Calculated properties

[DD-PBE0 on HSE06 geometries] α-Al2O3 (R-3c), calcium–carbon defect pair (CaAl–CAl), charge -3, spin 1/2, about C1 symmetry, nucleus: O with 1 C at 1.46 Å and 3 Al at 1.88 to 2.07 Å, 1.46 Å from the atom with the most spin: isotropic ¹⁷O hyperfine constant A_iso = -17.3 MHz, ¹⁷O anisotropic hfi parameter (A∥ − a)/2 = -9.24 MHz, oxygen-17 quadrupole coupling constant (QCC) = -6.31 MHz, Voronoi spin population of the atom = 0.051 electrons
[r2SCAN on HSE06 geometries] m-HfO2, nitrogen–magnesium defect pair (NO–MgHf), charge 0, spin 1/2, on the O site with 3 Hf at a mean 2.08 Å, about C1 symmetry, nucleus: O with 1 N at 1.37 Å, 1 Mg at 2.16 Å and 1 Hf at 2.19 Å, 1.37 Å from the atom with the most spin (remark: in a test radical the isotropic part was over 25% off the all-electron value): isotropic ¹⁷O hyperfine constant A_iso = -31.2 MHz, ¹⁷O anisotropic hfi parameter (A∥ − a)/2 = -31.9 MHz
[PBEsol on HSE06 geometries] monoclinic ZrO2, titanium–germanium defect pair (TiZr–GeZr), charge +1, spin 1/2, about C1 symmetry, nucleus: O with 3 Zr at 2.12 to 2.22 Å and 1 Ti at 2.37 Å, 2.51 Å from the atom with the most spin (remark: a lower, rearranged state exists): isotropic ¹⁷O hyperfine constant A_iso = -4.92 MHz, ¹⁷O anisotropic hfi parameter (A∥ − a)/2 = -4.48 MHz, oxygen-17 quadrupole coupling constant (QCC) = -0.94 MHz, Voronoi spin population of the atom = 0.026 electrons